Computed values

Task: estimate the PBEsol result for Si_O (next to 2 Sn) in cubic Sn2La2O7 (Fd-3m, No. 227) (1 in every 28 substituted).
Answer: ΔE_sub 8.66 eV

Task: estimate the WC result for Ag_Pb (6-fold site) in minium (Pb3O4) (1 in every 12 substituted) (remark: doubtful: it includes the strain energy of another functional's geometry).
Answer: ΔE_sub 3.35 eV

Task: estimate the PBEsol result for Cu substituting for Hf in cubic Hf3N4 (I-43d) (1 in 12).
Answer: ΔE_sub 7.66 eV

Q: What does rev-vdW-DF2 give for Ge_Cu in tetragonal AlCuPt2 (P4/mmm, No. 123) (1 in every 8 substituted) (remark: doubtful: it includes the strain energy of another functional's geometry)?
A: The ΔE_sub is 0.72 eV.

Task: estimate the vdW-DF3-opt2 result for In_Au in tetragonal Ag3AuSc2 (P4mm, No. 99) (1 in every 4 substituted) (remark: doubtful: it includes the strain energy of another functional's geometry).
Answer: ΔE_sub 0.92 eV

Q: What does PBEsol give for C substituting for N in Ca2BeN2 (I4/mmm) (1 in 10)?
A: The ΔE_sub is 4.04 eV.

Q: What does r2SCAN give for Ca_Mg in orthorhombic MgSiN2 (1 in every 8 substituted) (remark: doubtful: the cell isn't fully relaxed)?
A: The ΔE_sub is 0.30 eV.

Task: estimate the PBEsol result for Au_Cu in rhombohedral CuIrBa2 (R3m, No. 160) (1 in every 7 substituted).
Answer: ΔE_sub -0.55 eV

Task: estimate the PBEsol result for Pd_In in zinc-blende InP (F-43m, No. 216) (1 in every 16 substituted).
Answer: ΔE_sub 1.52 eV

Q: What does r2SCAN+rVV10 give for Bi substituting for Te (site 2 of 2) in WMo2Se2Te4 (P-6m2) (1 in 16)?
A: The ΔE_sub is 1.43 eV.

Q: What does HSE06+D3(BJ) give for I_Te in tetragonal Nb2Te (P4/nmm, No. 129) (1 in every 8 substituted)?
A: The ΔE_sub is 0.81 eV.

Q: What does HSE06 give for S_Se (site 2 of 3) in a sheet of Nb2CuSe6 (1 in every 18 substituted)?
A: The ΔE_sub is -0.17 eV.